Computed values

With ωB97X-D3(BJ), we obtain for gaseous SF5Cl⁻ (doublet, anion of: chloropentafluorosulfur) a zero-point vibrational energy of 0.401 eV, a lowest harmonic frequency of 120 1/cm and a highest harmonic frequency ω_max of 777 1/cm.
Calculations on gaseous MoS⁺ (quartet, cation of: molybdenum monosulfide) with ωB97X-D3(BJ) yield a zero-point vibrational energy of 0.035 eV and a vibrational frequency (harmonic) of 567 1/cm.
Calculations on gaseous YCl3(OMe2)⁻ (doublet, anion of: trichloro(dimethyl ether)yttrium) with ωB97X-D3(BJ) yield a zero-point vibrational energy of 2.309 eV.
Calculations on gaseous AsO(OH)⁻ (doublet, anion of: hydroxooxoarsenic) with ωB97X-D3(BJ) yield a zero-point vibrational energy of 0.422 eV.